Q: What does r2SCAN give for ordered ZnSe0.5Te0.5 (Cm) (on the lattice of Mn2SeTe)?
A: The reciprocal of the direction-averaged inverse hole effective mass is 0.274 m_0.

When unstrained O2Ti (anatase, I41/amd) is measured, the hole mass is 0.8 m_e.
Q: What does r2SCAN give for ramsdellite O2Ti (+3% uniaxial strain along [010], other dimensions held)?
A: The reciprocal of the direction-averaged inverse hole effective mass is 1.628 m_0, the E(ε) − E(0) is 11.10 meV atom⁻¹ and the uniaxial stress (tension positive) is 10.07 GPa.

Task: estimate the HSE06 result for AgBC4N4 (P-43m) (+1.6% uniaxial strain along [001]) (remark: doubtful).
Answer: reciprocal of the direction-averaged inverse hole effective mass 4.875 m_0

Task: estimate the LDA (VWN) result for Ac2I2Si (P-3m1) (remark: doubtful: the gap is so narrow that the bands may be inverted).
Answer: reciprocal of the direction-averaged inverse hole effective mass 0.359 m_0

Task: estimate the r2SCAN+D3(BJ) result for P2SSe2 (C2/m) (at 0.5 GPa).
Answer: reciprocal of the direction-averaged inverse hole effective mass 0.276 m_0

Q: What does GLLB-SC give for wurtzite AlN (+3.38% shear strain between [11-20] and [1-100])?
A: The reciprocal of the direction-averaged inverse hole effective mass is 0.759 m_0.

Task: estimate the PBEsol result for S2Se2SnZr (P-4).
Answer: reciprocal of the direction-averaged inverse hole effective mass 1.026 m_0

Q: What does HLE17 give for C5FeO5 (C2/c) (at 3 GPa) (remark: doubtful)?
A: The reciprocal of the direction-averaged inverse hole effective mass is 7.420 m_0.